Calculated properties

Crystal	Case	Method	⁶⁹Ga quadrupolar coupling constant CQ [MHz]	N↑ − N↓ in the atom's Voronoi cell [electrons]
wurtzite gallium(III) nitride	substitutional K impurity at the Ga site, charge 0, spin 1, about Cs symmetry, nucleus: Ga with 4 N at 1.93 to 1.94 Å, 1.94 Å from the atom with the most spin, mean of 2 alike	DD-PBE0 on HSE06 geometries	17.5	-0.007